DFT results

Formula	Symmetry	Method	Remark	Energy of mixing from Mn2FeAl and Mn2VAl in the Fm-3m structure [meV/atom]
Al₂FeVMn₄	No. 123	vdW-DF-cx	doubtful: it includes the strain energy of another functional's geometry	-19.54